According to r2SCAN+rVV10, an O atom (bonded to C; one of 4 alike) of gaseous tetrakis(isocyanato)silane (Si(NCO)4) (isolated molecule) has a d(O–C) of 1.16 angstrom.

According to DFT (r2SCAN), a Ga atom (bonded to 4 O at 1.83 to 1.86 Å) in amorphous InGaZnO4 of low density (5.24 g/cm³) (defect-free, quenched sample 7) (remark: such values missed their lab check; a learned potential made the glass) has a ⁷¹Ga quadrupole coupling C_Q (eQV_zz/h) of 12.8 MHz and an EFG asymmetry parameter η of 0.42.

At the rev-vdW-DF2 level, S substituting for Co at the coincidence interface of B20 CoSi(001) with two sheets of graphene (one solute atom per 0.77 nm², matched at 4:15 surface cells, rotated by 15°, graphene strained by 0.8% and -3%) (remark: not checked against measurements; an idealized interface, with no sites tried inside the graphene; the interface was relaxed in a higher electronic state; the solute relaxes over 1 Å off that site) shows a solute binding energy at the most stable site relative to a substitutional site in bulk CoSi, negative if bound of -4.22 eV.

At the PW6B95-D3(BJ)//ωB97X-D3(BJ) level, the product complex of the gas-phase ligand exchange SiF4 + Al(CH3)3 → SiF3CH3 + Al(CH3)2F (singlet) (remark: not checked against measurements) shows an enthalpy at 298 K with respect to the infinitely separated reactants of -116.3 kJ/mol.

At the hybrid DFT (HSE06) level, a regular C-C bond with added H near the interface of SiO2 on the polar faces of 4H-SiC (model 4) (1.1 Å into the 4H-SiC from interface 1, the Si face, (0001), of 4H-SiC against SiO2) (remark: one site in one model; the passivant doesn't stay bonded at the defect; the defect moves or rebonds away from this site) shows a net spin magnetic moment in charge state 0 of 1 μ_B, a d_min of the H atom (bond to C, q = 0) of 1.106 angstrom, a net atomic charge on the H atom from IAO population analysis, charge state 0 of 0.20 e and a largest Hirshfeld atomic magnetic moment, on C, in charge state 0 of 0.48 μ_B.

At the DFT (r2SCAN) level, an O atom (bonded to 1 Ga and 3 Zn; 3.80 Å from the defect) at interstitial H (charge +1; as a hydroxyl; nearest metals Zn at 2.4 Å, Zn at 2.5 Å, Zn at 2.5 Å, Zn at 2.6 Å and Ga at 2.8 Å) in amorphous multicomponent oxide with In, Ga and Zn cations in a mole ratio of 1:3:6 (remark: such values missed their lab check; a learned potential made the glass) shows a ¹⁷O quadrupolar coupling constant C_Q of 2.51 MHz and an EFG asymmetry parameter η of 0.74.

At the r2SCAN+rVV10 level, one Ag atom on defect-free freestanding single-layer 1T-HfSe2 (where it lands) (remark: this method missed its lab check) shows a distance from the sheet's mid-plane of 2.99 angstrom.

According to r2SCAN+rVV10, layered hexagonal (held flat) Al0.67Sc0.33N with compensating vacancies on 4.17% of the cation sites and compensating vacancies on 4.17% of the N sites (stress-free, one quasi-random Al30Sc16N46 cell) has an a-axis lattice constant of 3.439 angstrom and a lattice parameter c of 4.275 angstrom.

According to DFT (PBEsol), H_i migration in α-quartz SiO2 (space group P3221) (path: the lowest for long-range travel along one line, charge -1) (remark: a rival form or path lies close; not checked against measurements) has a minimum eigenvalue of ΔPij = Pij(saddle) − ⟨Pij(ground state)⟩, averaged over orientations, P being the elastic dipole tensor (positive for expansion) of -2.0 eV, an intermediate principal value of the saddle-point elastic dipole tensor relative to the orientation-averaged ground state (positive = expansive) of -1.4 eV and a largest principal value of the saddle-point elastic dipole tensor relative to the orientationally averaged ground-state dipole tensor (positive for lattice expansion) of 1.2 eV.

According to ωB97X-D3(BJ), the reactant complex of the gas-phase ligand exchange MoBr4 + Si2H6 → MoHBr3 + SiH3SiH2Br (triplet) has a silicon–bromine distance for the bond that the reaction forms of 3.37 angstrom and a Mayer bond order of the Si–Br bond formed in the reaction of 0.03.

According to rev-vdW-DF2//r2SCAN+rVV10, the reaction Ge2H6 → GeH2(GeH3)* + H* on dimerized (100) face of Si0.5Ge0.5 (2×1 reconstruction, every dimer atom singly Cl-terminated) (1.22 nm² cell) (remark: r2SCAN+rVV10 missed its lab check on barriers; one random arrangement of the alloy) has a TS energy relative to separated reactants of 1.28 eV.

At the rev-vdW-DF2 level, Al(acac) adsorbed on Al/Ni-terminated NiAl(110) (acac: acetylacetonate) shows a q_ads (Bader) of 0.93 e, a work function change upon adsorption at one adsorbate per 0.94 nm² of -1.57 eV and an upper end of the adsorbate's harmonic vibrational spectrum of 3118 1/cm.

At the DFT (r2SCAN) level, H interstitial in amorphous Ga2O3 (charge -1, with H bonded to Ga at 1.52 Å, and 2.39 Å from the nearest O) (remark: a learned potential made the glass; this method's wavenumbers just missed their lab check) shows a highest-frequency H vibrational mode (harmonic) of 2089 1/cm and a net Bader charge of H of -0.34 e.

According to rev-vdW-DF2//r2SCAN+rVV10, InMe3 adsorbed on fluorinated monoclinic HfO2(-111), with 18.3 F per nm² (coverage 0.76 per nm², intact) (remark: not checked against measurements; partly dissociated, with a bond stretched by over 18%; the surface is metastable, as it has a lower form; at best metastable, as a reacted form is lower in r2SCAN+rVV10; a bond of the surface opens) has a binding energy to the surface (negative if bound) of -0.69 eV.

At the r2SCAN with HSE06 band edges level, an interstitial Ta atom in B20 RuSi (remark: an unsure finite-size correction; not converged with the cell's size; a lower state may be missing; spin-orbit coupling matters here, and is left out; less sure for a partly filled d or f shell; the guest may have taken a host atom's site; this method missed its lab check) shows a transition level ε(3+/1+) measured from the VBM of 0.39 eV and a transition level ε(3+/1+) measured down from the CBM of 0.35 eV.

According to ωB97M-V/SMD//B3LYP-D4, the solution-phase reaction H2O2 + Si(OH)3(NHSiH3) → SiH3(NH2) + Si(OH)3(OOH) (solvent: water) (undissociated molecules at 1 mol/L in pure water, no explicit solvent) (remark: checked against only a few measurements) has a Gibbs free energy of reaction at 25 °C of -13.7 kJ/mol and a ΔrE (electronic) of -7.6 kJ/mol.

At the CCSD(T)//PBE0-D3(BJ) level, the gas-phase reaction Al(dmap)Cl2 → AlHCl2 + CH3N(CH3)CH2C(CH3)O (dmap: 1-dimethylamino-2-propoxide) (remark: not checked against measurements) shows a reaction enthalpy at 298 K of 323.9 kJ/mol.

At the LC-ωPBE-D3(BJ)/SMD//B3LYP-D4 level, Si nitride Si-N bond cleavage by H2PO4⁻ (Si(NH2)3-N(SiH3)2 cluster, aqueous phase) (3 further explicit waters, etchant at 1 mol/L, associative path) (remark: this method missed its lab check; probably overstates the barrier, as another protonated group would leave first; ωB97M-V's Si-N barriers are far below those from measured etch rates) shows an effective activation Gibbs energy at 25 °C (maximum rise above the lowest preceding minimum, reactants and off-path minima included) of 53.2 kJ/mol and a lg(k/s⁻¹) per bond from Eyring theory at 25 °C and c(etchant) = 1 mol/L of 3.5.

At the DFT (r2SCAN) level, an In atom (neighbours O at 2.11, 2.12, 2.16, 2.16 and 2.21 Å; nearest metal Zn at 3.12 Å; 3.65 Å from the defect) at an O vacancy holding one H (charge 0; as H on metal; the missing O was bonded to 3 In and 1 Ga; nearest metals Ga at 2.2 Å, In at 2.4 Å, In at 2.5 Å, In at 2.6 Å and Zn at 3.1 Å) in amorphous multicomponent oxide with In, Ga and Zn cations in a mole ratio of 1:2:1 (remark: not checked against measurements; a learned potential made the glass; it may ionize in a larger cell; this method's Ga and In couplings were 30 to 70% too small in two measured radicals; the isotropic part lacks core polarization; this form is never the stable one in HSE06) shows a ¹¹⁵In Fermi contact hyperfine coupling of 91.3 MHz, a ¹¹⁵In A-tensor principal value (smallest by absolute value) of 90.5 MHz, an intermediate-magnitude principal value of the ¹¹⁵In hyperfine tensor of 91.0 MHz and a ¹¹⁵In HFCC (largest-magnitude principal component) of 92.4 MHz.

At the ωB97M-V//r2SCAN+rVV10 level, the reaction In(NH3)* + 3 F* → In vacancy + InF3(NH3)(g) at a top In atom (originally bonded to 3 O and 3 F) on fluorinated bixbyite In2O3(111) with 3.4 F/nm² (1.78 nm² cell) (remark: not checked against measurements; a state may be metastable) shows a desorption energy of the volatile etch product of 6.01 eV.

At the r2SCAN+rVV10 level, the wurtzite polymorph of AlN with 2.08 vacancies per 100 cation sites charge-balanced by 2.08 vacancies per 100 N sites (stress-free, Al47N47 cell) shows an a-axis lattice constant of 3.115 angstrom and a lattice parameter c of 4.978 angstrom.

According to LAK on r2SCAN geometries, an O atom (bonded to 2 In and 2 Zn; 3.57 Å from the defect) at interstitial H (charge -1; as H on metal; nearest metals Ga at 1.6 Å, Ga at 2.4 Å, Zn at 2.4 Å, Zn at 2.9 Å and In at 3.2 Å) in amorphous multicomponent oxide with In, Ga and Zn cations in a mole ratio of 5:1:6 (remark: such values missed their lab check; a learned potential made the glass; usually not the lowest form at this charge) has a ¹⁷O quadrupolar coupling constant C_Q of -2.85 MHz.

At the r2SCAN+rVV10//rev-vdW-DF2 level, Ta(N(CH3)2)4N adsorbed on N-terminated ε-TaN(10-11) (remark: the same calculation in rev-vdW-DF2 missed its lab check; some starts fell apart, so it may be short-lived) shows a formation energy taking Ta(s), CH4(g), NH3(g) and H2(g) as the reference states of 2.49 eV.

At the r2SCAN on r2SCAN+rVV10 geometries level, a (100) slab in vacuum with 6 cation layers cleaved from bulk θ-Al2O3 (space group C2/m) (indexed on a 11.8 × 2.9 × 5.6 Å cell, 2×1 cell, with 1 NH3 taken up on each face per 33 Å² cell) (remark: not checked against measurements) shows a surface energy σ (mean of both faces, relative to the crystal and free NH3 at 0 K) of 0.38 J/m^2, an excess energy over the bulk corundum-type α phase (space group R-3c) and isolated NH3 at 0 K of 119.7 meV per cation, an energy of the crystal that it was cut from relative to the bulk α (corundum, R-3c) phase of 54.6 meV per cation and an E_ads per NH3 on the clean slab (negative if exothermic) of -0.839 eV.

At the DFT (r2SCAN) level, interstitial Ni in Ni2Si (space group Pnma) (remark: not checked against measurements) shows a migration volume along c of 1.1 Å^3, a Vineyard prefactor of the jump rate, c-axis hop of 1.9 THz and a magnitude of the imaginary frequency at the saddle point along c of 0.9 THz.

At the transition-state theory on optB88-vdW//r2SCAN+rVV10 level, diethyl disulfide adsorbed on bare Ru(0001) (1.01 nm² cell) (remark: not checked against measurements) shows a molecular desorption activation energy from the local Arrhenius slope at 250 °C of 0.74 eV, a common logarithm of k_des in s⁻¹ for the molecularly adsorbed species leaving intact at 150 °C of 7.9, a common logarithm of k_des in s⁻¹ for the molecularly adsorbed species leaving intact at 250 °C of 9.6, a common logarithm of k_des in s⁻¹ for the molecularly adsorbed species leaving intact at 350 °C of 10.7 and a common logarithm of k_des in s⁻¹ for the molecularly adsorbed species leaving intact at 450 °C of 11.5.

According to HSE06 on r2SCAN+rVV10 geometries, rock salt GaN with Zn on 12.5% of the cation sites and Hf on 12.5% of the cation sites (stress-free, one quasi-random Ga36Zn6Hf6N48 cell) (remark: not checked against measurements) has a VBM relative to wurtzite, aligned at the anions of -0.01 eV and a ΔCBM vs. wurtzite, anion alignment of -0.27 eV.

At the DFT (r2SCAN) level, Ta at the Zn position in ZnSe shows a tantalum Bader net charge at a total defect charge of +3 of 1.92 e, a tantalum Bader net charge at a total defect charge of +2 of 1.74 e and a tantalum Bader net charge at a total defect charge of +1 of 1.51 e.

At the r2SCAN-D4//ωB97X-D3(BJ) level, dissociative electron attachment to gas-phase SiH(OH) forming OH⁻ and SiH (remark: not checked against measurements) shows a thermodynamic energy threshold E_thr at 0 K of 3.37 eV.

According to ωB97M-V//ωB97X-D3(BJ), gaseous AsBr2⁻ (anion of: arsenic dibromide) (remark: a ground state's spin is unsure) has a spin multiplicity of the ground state of 1.

According to ωB97X-D3(BJ), the post-reactive complex for Hf(CH3O)4 + SiH4 → Hf(CH3O)3(SiH3) + CH3OH (silylation, gas phase) (singlet) has a hydrogen–oxygen distance for the bond that the reaction forms of 0.97 angstrom and a Mayer bond order of the H–O bond formed in the reaction of 0.93.

At the harmonic transition-state theory on RPBE//rev-vdW-DF2 level, the reaction SiH2I2* → SiH2I* + I* on Si-terminated MnP-type RhSi(011) (axes b < a < c) (remark: it probably has a faster way to split) shows a lg(k_rev/s⁻¹) at 300 °C, site-normalised, unit coverages of -4.4 and a log10 of the reactive sticking coefficient at 300 °C of -12.4.